Compound	Space group	System	Functional	Remark	E_vac − E_CBM [eV]
AgScS₂	#164	(101̄2) slab, S-terminated, with AgSc beneath, from the bulk band edges	r²SCAN	-	4.45
DyAgSe₂	#109	(100) slab, DyAgSe₂-terminated, with DyAgSe₂ beneath, from the bulk band edges	r²SCAN	4f levels left out	3.20
CdIn₄P₄S	#160	(112̄0) slab, CdIn₄P₄S-terminated, with CdIn₄P₄S beneath, from the bulk band edges	r2SCAN+rVV10	-	4.46
K6Co2O5	P42/mnm	(110) surface, ending in K over K6Co2O6, from the bulk band edges	r2SCAN+U	-	0.16